Computed values

Q: What does r²SCAN+rVV10 with HSE06 band edges give for a missing Hg atom (v(Hg)) in monoclinic Cu2HgSiTe3Se (Cm, #8) (at the defect's most favorable μ limit)?
A: The formation energy with the Fermi level at midgap is 0.68 eV.

Task: estimate the r²SCAN with HSE06 band edges result for F at the O position (F(O)) in monoclinic Sr2BiScO6 (P21/c, #14) (crystallographic site 4e at (0.18, 0.02, 0.25), synthesis conditions most favoring the defect) (remark: further charges may be stable).
Answer: formation energy with the Fermi level at midgap 0.39 eV

Task: estimate the r²SCAN with HSE06 band edges result for C at the Ge position (C(Ge)) in orthorhombic Ru2Ge3 (Wyckoff position 8d at (0.07, 0.22, 0.96), chemical potential limit that minimizes the defect formation energy).
Answer: formation energy with the Fermi level at midgap 2.94 eV

Q: What does r²SCAN+rVV10 with HSE06 band edges give for Fe at the Sn position (Fe(Sn)) in berndtite (tin(IV) sulfide) (P-3m1, #164) (at the defect's most favorable μ limit) (remark: further charges may be stable)?
A: The formation energy with the Fermi level at midgap is 1.22 eV.